DFT results

orthorhombic Ag2NbTa2W (Cmmm) by r²SCAN+SOC => cell volume per atom 18 Å³ per atom